## wurtzite GaN (P63mc), Fe on Ga's site next to a vacancy of N, charge +3, spin 5/2, about C3v symmetry, nucleus: Ga with 4 N at 1.93 to 1.97 Å, 3.29 Å from the atom with the most spin, mean of 6 alike
DD-PBE0 on HSE06 geometries results
remark: the isotropic part lacks core polarization
isotropic ⁶⁹Ga hyperfine coupling a: 10.2 MHz
axial ⁶⁹Ga hyperfine coupling b (A∥ = a + 2b): 1.39 MHz